Simulation summary

Q: What does r2SCAN+rVV10 give for the reaction AlCl3* + TMEDA(g) → AlCl3(TMEDA)* (TMEDA = tetramethylethylenediamine) at a top Al atom (originally bonded to 3 O) on clean α-Al$_2$O$_3$(0001) (1.37 nm² cell) (remark: not checked against measurements; a state may be metastable)?
A: The energy of reaction for ligand uptake is 0.21 eV.